formula, symmetry, case, method, result
V5CoSb3, "P63/mcm, No. 193", -, GGA-PBE, largest local magnetic moment (spin contribution) 0.400 μ_B
TiTaC2, "R-3m, No. 166", +1% uniaxial deformation along [0001], GGA-PBEsol, a-axis lattice constant 3.090 angstrom; lattice parameter c 15.27 angstrom; D_calc 9.978 g/cm³; mean distance to the closest neighbouring atom 2.185 angstrom; minimum first-shell distance around Ta 2.204 angstrom; longest Ta bond length in the first coordination shell 2.204 angstrom